Computed values

* Sn2SiSe4 in Cm: DFT-r2SCAN enthalpy of formation -0.42 eV per atom